First-principles data

Compound	Space group	Theory	Remark	Heat of formation [eV per atom]	measured
LaAu4Cd3	P4/mmm	PBEsol	-	-0.3	-
Nb6ON5	I4/mmm	PBEsol	-	-1.0	-
CuAsN2	C2	WC	doubtful: it includes the strain energy of another functional's geometry	0.4	-
LiHF2	R-3m	RPA@r²SCAN	doubtful: it includes the strain energy of another functional's geometry	-2.4	formation enthalpy = -945.3 kJ/mol (298 K)
BaCa3Ge4O12	Pm	PBEsol	-	-2.3	-
Ag2TeBr6	R-3	HSE06+D3(BJ)	-	-0.6	-
C23H12F3NO6S4	P-1	optB88-vdW	doubtful: it includes the strain energy of another functional's geometry	-0.4	-
Cd5SeTe4	I-4	PET-MAD-S 1.6 (machine-learned potential)	-	-0.6	-
SnY4La4Ge3O2	Amm2	r2SCAN	-	-1.6	-
IrYF6	R-3	HSE06	-	-2.9	-
ruthenium selenide (Ru3Se4)	R-3m	vdW-DF-cx	doubtful: it includes the strain energy of another functional's geometry	0.1	-
Ca4P2BrI	R-3m	r²SCAN+rVV10	-	-1.8	-
SbS2	Pa-3	LDA	doubtful: it includes the strain energy of another functional's geometry	-0.1	-
AgCu	P4/mmm	BEEF-vdW	-	0.1	-
HfTaSi2C4	P3m1	RPA@r²SCAN	-	-0.1	-
Sn2S3	R-3m	LDA	doubtful: it includes the strain energy of another functional's geometry	-0.5	Sn2S3 (Pnma): formation enthalpy = -263.59 kJ/mol (298 K)
Cd3SbBr3	Pm	LDA	doubtful: it includes the strain energy of another functional's geometry	-0.6	-
strontium manganese lead silicide (Sr2Mn4PbSi3)	Amm2	PET-OMat-S (machine-learned potential)	-	-0.2	-
lead oxide (PbO)	P63mc	rev-vdW-DF2	-	-1.1	PbO (red, II, P4/nmm): formation enthalpy = -52.4 kcal/mol
FePt3Ni8 intermetallic	P2/m	PET-OMat-S (machine-learned potential)	-	-0.1	-
ruthenium chromium arsenide (RuCrAs2)	Pmc21	HSE06	doubtful: it includes the strain energy of another functional's geometry	-0.4	-
ScZr2In3 intermetallic	Cmmm	MS2	doubtful: it includes the strain energy of another functional's geometry	-0.5	-
Sr4CaTe5	R-3m	r2SCAN	-	-2.0	-
V2Co4Si3Ge	Amm2	HSE06	-	-0.2	-
Hf2TaSSe5	Cm	LDA	doubtful: it includes the strain energy of another functional's geometry	-1.2	-
LaNiAs2	P4/nmm	r2SCAN	-	-1.0	-
WTa2S2Se4	P3m1	RPA@r²SCAN	-	-0.9	-
magnesium nickel carbide (MgNiC2)	P4/nmm	PBEsol	-	0.2	-
WMo2Ru2 intermetallic	I4mm	PET-OMat-S (machine-learned potential)	-	0.2	-
Ta2Ru intermetallic	P-3m1	LDA	doubtful: it includes the strain energy of another functional's geometry	-0.3	-
Al4PAs3	Amm2	PBEsol	-	-0.5	-
cesium thulium sulfide (CsTmS2)	P63/mmc	r2SCAN	-	-2.0	-